DFT results

When ZnSe (R-3m) is calculated with AFQMC, the energy of cohesion is 2.745 eV atom⁻¹. When ZnSe (F-43m) is measured, the cohesive energy is 2.58 eV per atom (printed per chemical bond, four bonds per atom pair).
We ran sX-LDA on In6Al2P5As3 (P1) and found that its theoretical widest DOS gap near the Fermi level E_F is 0.990 eV and its theoretical energy gap between occupied and unoccupied states is 0.990 eV.
We ran r²SCAN on the (100) surface plane of Cd3Zn2SeTe4 (I-4m2) (6.6 Å film) and found that its theoretical E_gap is 1.5 eV.
We ran HISS on a neutral W vacancy (next to 4 Ta and 4 W) in TiTaW2 (F-43m) (32-atom cell) and found that its N(E) within ~0.4 eV of E_F is 0.709 states/eV per atom.
When the (101) surface of NbW4Mo5 (P4/mmm) (9.3 Å film) is calculated with HSE06, the WF is 3.8 eV.
When LaCoAl (Pbcm) is calculated with r2SCAN-L, the N(E) within ~0.4 eV of E_F is 0.751 states/eV per atom.
We ran HSE06 on Hf2ZrTaSi2 (Fmm2) and found that its N(E) within ~0.2 eV of E_F is 0.338 states/eV per atom.
We ran GGA-PBEsol on the (0001) surface plane of Ca2Pd6Sn (P-3m1) (6.0 Å film) (remark: doubtful) and found that its WF is 4.5 eV.
When Zr3RhNi2Ga3 (P-62m) is calculated with GGA-PBEsol, the N(E) within ~0.2 eV of E_F is 0.581 states/eV per atom, the isotropic shear modulus μ (Hill approximation) is 66.97 GPa, the polycrystalline Young's modulus (Hill) is 176.3 GPa, the elastic tensor component C11 is 257.4 GPa, the elastic tensor component C12 is 102.4 GPa and the elastic tensor component C13 is 135.7 GPa.
We ran GGA-PBEsol on the (100) surface of LaAuAgGe2 (I-4m2) (4.4 Å film) and found that its WF is 4.0 eV.
We ran GGA-PBEsol on V11Fe (Immm) and found that its lowest zone-centre optic mode frequency (negative when imaginary) is 145.2 cm^-1.
We ran HSE06+D3(BJ) on Sb2SSeI2 (Pm) and found that its theoretical minimum direct band gap is 1.823 eV and its hole eff. mass (directional harmonic avg.) is 1.298 m0.
When HfCo2P2 (P-3m1) is calculated with HSE06, the theoretical E_gap is 0.0 eV.
We ran PET-MAD-S 1.6 (machine-learned potential) on ZnGa2Po3Te (Cm) and found that its bulk modulus B_0 is 33 GPa.
We ran GGA-PBEsol on a neutral Pd-on-Cu antisite (site 2 of 2) in CaPd6Cu6 (C2/m) (26-atom cell) (remark: doubtful: the average over energy may be far from the value at the Fermi level itself, and can even change the other way) and found that its N(E) within ~0.4 eV of E_F is 0.532 states/eV per atom.
We ran GGA-PBEsol on Nb substituting for Pt in Pt (Fm-3m) (12.5% Nb) and found that its N(E) within ~0.4 eV of E_F is 0.971 states/eV per atom.